Relaxed structures from a DFT study of the aqueous cleavage of the Si-O bond of Si(OH)3-OH by acid hydrolysis with H3O⁺; no further explicit waters

They can include metastable forms and fragments. Learned potentials proposed many of the starting structures.

The reactants' complex (7 H, 5 O and 1 Si atoms, charge +1, singlet), relaxed in B3LYP-D4 in a continuum of water:
13
pbc="F F F"
O 2.109 1.19 -0.568
Si 0.553 0.747 -0.719
O 0.293 -0.627 -1.548
O -0.132 2.079 -1.349
O -0.116 0.327 0.744
O -1.241 -1.814 1.342
H 2.752 0.565 -0.2
H 0.559 -0.693 -2.478
H -1.078 2.079 -1.559
H -0.078 0.947 1.491
H -0.765 -0.9 1.1
H -2.129 -1.629 1.707
H -0.726 -2.271 2.037

The products' complex (7 H, 5 O and 1 Si atoms, charge +1, singlet), relaxed in B3LYP-D4 in a continuum of water:
13
pbc="F F F"
O -1.493 0.711 1.876
Si -0.167 0.115 1.149
O 0.923 1.224 0.672
O 0.37 -0.969 2.235
O 0.411 0.031 -2.545
O -0.517 -0.589 -0.314
H -2.019 1.393 1.431
H 1.314 1.83 1.321
H 1.177 -1.473 2.051
H 1.293 -0.377 -2.655
H 0.014 -0.248 -1.606
H -1.142 -1.332 -0.359
H -0.164 -0.316 -3.256

An intermediate (7 H, 5 O and 1 Si atoms, charge +1, singlet), relaxed in B3LYP-D4 in a continuum of water:
13
pbc="F F F"
O -0.605 -1.212 -0.842
Si 0.02 -0.012 0.081
O -0.992 0.959 0.924
O 1.642 0.183 0.165
O -0.102 1.308 -1.315
O 0.176 -1.256 1.499
H -1.007 -0.985 -1.695
H -1.248 0.681 1.816
H 2.043 0.931 -0.302
H -0.929 1.815 -1.41
H 0.245 1.132 -2.208
H -0.308 -2.101 1.437
H 1.066 -1.444 1.851
